DFT results

In the lab, NbN (δ, cubic, Fm-3m) at ambient pressure shows a band gap of 0 eV (a metal, no gap). DFT-r2SCAN gives cubic NbN (pressure: 1.5 GPa) a calculated E_gap of 0.0 eV.

As measured, YTiO3 (Pnma) has an ordered moment of 0.77 μB (powder, for Ti, low temperature, neutron diffraction). vdW-DF2 predicts that YTiO3 (R-3c) has a DOS near E_F (about ±0.2 eV) of 0.351 states/eV per atom, a spin polarisation near the Fermi level of 91.53 % and a largest local spin magnetic moment μ_spin of 0.826 μB.

HSE06@PBE gives LiCH3O3 (Pna21) (pressure: 1 GPa) a calculated E_gap of 7.3 eV.

DFT-PBE gives Y2GeSiO7 (Cm) (under uniaxial strain of +3% in the [001] direction) an electron band mass of 0.50 m_0.

WC predicts that HfSSe (P-3m1) (P-3m1-type order, 12% pairs of dissimilar atoms) (remark: doubtful: it includes the strain energy of another functional's geometry) has a ΔE relative to the P3m1 ordered structure (25% unlike pairs) of -0.194 meV atom⁻¹.

DFT-PBEsol gives In5PAsSb3 (R3m) a volume of 31 Å³ per atom.

DFT-PBEsol gives SnBeSe2 (R-3m) a formation energy per atom of -0.3 eV atom⁻¹.

SevenNet-0 (machine-learned potential) gives Ca2ZrRuO6 (P4/mmm) a volume of 13 Å³ per atom.

DFT (LDA) gives KAlMo2O8 (P-3m1) (+2.4% biaxial strain in the (0001) plane) (remark: doubtful) an electron band mass of 3.89 m_0.

PET-OMat-S+D3(BJ) (machine-learned potential) gives Cd4ZnS2Se3 (Imm2) a volume of 26 Å³ per atom.

GW (G0W0 from PBE) predicts that ordered Sc0.5Al0.5N (R3m) (+1.5% biaxial strain parallel to (10-10)) has a calculated E_gap of 4.0 eV.

DFT-PBEsol gives Ga5AlN2P4 (Cm) (-3% uniaxial strain along [010]) a d_max from N to its first coordination shell of 2.051 angstrom and an average strain perpendicular to the loading direction of 0.654 %.

PET-OMAD-S (machine-learned potential) gives La2PtZnGe2 (P-6m2) an incompressibility of 81 GPa.

GFN1-xTB (tight binding) predicts that cubic AlAs (-0.8% biaxial strain parallel to (110)) has a total energy per atom referenced to zero strain of 1.051 meV atom⁻¹ and an average of the two in-plane principal stresses (tension taken as positive) of -0.969 GPa.

MACE-MPA-0 (machine-learned potential) gives EuSnO2Cl2 (P4mm) a formation energy per atom of -1.9 eV atom⁻¹.

MACE-MPA-0 (machine-learned potential) gives TaSbSe5 (I4mm) a volume of 47 Å³ per atom.